Computed values

With PET-OMAD-S (machine-learned potential), we obtain for NbMoN2 (Pmm2) a bulk modulus of 314 GPa.